DFT results

At the r²SCAN level, La$_{2}$MgRh$_{3}$Sb$_{4}$ (P$\bar{4}$m2) shows a shortest Rh–Sb bond length of 2.61 Å, a shortest Mg–Sb bond length of 2.77 Å and a shortest La–Sb bond length of 3.46 Å.
At the r²SCAN+U level, Fr2CrF5 (P4/mmm) shows a mean Bader charge on francium atoms of 0.94 e, a mean Bader charge on chromium atoms of 2.05 e and a mean Bader charge on fluorine atoms of -0.79 e.